{"compound": "ordered Mg0.5Zn0.5Te", "space_group": "P-4m2", "system": "ε_biax = +1% in the (001) plane, all other strains zero", "method": "hybrid DFT (HSE06)", "computed minimum direct band gap [eV]": 2.416}
{"compound": "AlB2N2P", "space_group": "P3m1", "system": "-1% (0001) biaxial strain", "method": "HSEsol", "computed minimum direct band gap [eV]": 2.430}
{"compound": "YTlSe2", "space_group": "R-3m", "method": "AM05", "computed minimum direct band gap [eV]": 2.031}
{"compound": "ordered Mg0.5Zn0.5Se", "space_group": "P3m1", "method": "DFT (LDA)", "computed minimum direct band gap [eV]": 1.585}